With TASK on r²SCAN geometries, we obtain for InAlP2 (P-4m2) with Ge on 1.56% of the P sites (3.4×10²⁰ cm⁻³) (ordered alloy, periodic array of neutral dopants, at the undoped r2SCAN lattice, no spin-orbit coupling) (remark: not checked against measurements) a calculated center of gravity of the minority-spin in-gap impurity band relative to the valence-band maximum of 0.51 eV, a calculated onset of the impurity band in the gap (minority spin, VBM set to zero) of 0.41 eV, a calculated E_top − E_VBM of the minority-spin in-gap impurity band of 0.66 eV, an occupied fraction of the minority-spin impurity band in the gap of 0.0 %, a fraction of the minority-spin in-gap impurity band localized on Ge of 28 % and a proportion of the impurity-induced minority-spin gap states on the germanium atom's nearest neighbours of 25 %.
With r2SCAN, we obtain for hexagonal GaN (P63mc) in which Hg substitutes for 1.39% of the Ga (dopant concentration 6.1×10²⁰ cm⁻³) (without spin-orbit coupling, periodic arrangement of neutral dopant atoms, undoped bulk r2SCAN cell dimensions) (remark: not checked against measurements; its carriers are neither clearly free nor bound; the valence band edge is ill-defined) a calculated center of gravity of the minority-spin in-gap impurity band relative to the valence-band maximum of 0.14 eV, a calculated onset of the impurity band in the gap (minority spin, VBM set to zero) of 0.06 eV, a calculated E_top − E_VBM of the minority-spin in-gap impurity band of 0.23 eV, an occupied fraction of the minority-spin impurity band in the gap of 51 %, a fraction of the minority-spin in-gap impurity band localized on Hg of 13 % and a proportion of the impurity-induced minority-spin gap states on the mercury atom's nearest neighbours of 38 %.